Calculated properties

r2SCAN meta-GGA run on TiSi (Cmmm) finished: lattice constant a = 3.655 Å, lattice constant b = 4.134 Å, lattice constant c = 3.805 Å, density = 4.388 g/cm³, mean distance to the nearest neighbour = 2.638 Å, shortest distance between two atoms = 2.638 Å [observed: TiSi (orthorhombic, Pnma): density 4.34 g/cm³ (printed as specific gravity)]
DFT (PBEsol) run on orthorhombic NNb3Si (Cmcm, no. 63) finished: elastic Debye temperature = 554.0 K
r2SCAN+D3(BJ) run on Ta5WMo4 (P4/mmm) finished: energy of formation = -0.18 eV per atom
DFT-LDA run on Li2PdBr6 (P-31m) finished: energy of formation = -1.14 eV per atom